DFT results

crystal; system; method; remark; A_iso(⁵⁷Fe) [MHz]; anisotropic ⁵⁷Fe hyperfine coupling constant b (A∥ = a + 2b) [MHz]
zinc-blende BN; Fe-for-B substitution, charge 0, spin 5/2, about Td symmetry, nucleus: Fe with 4 N at 1.81 Å, part of the defect and with the most spin; DD-PBE0 on HSE06 geometries; "transition-metal guests' couplings missed their lab check; the orbital term is left out, and may be large"; -12.6; 0.00